Simulation summary

When a sheet of LaBrI2 (Cmcm) (2 layers) is calculated with r2SCAN+D3(BJ), the electron affinity (EA) is 3.8 eV.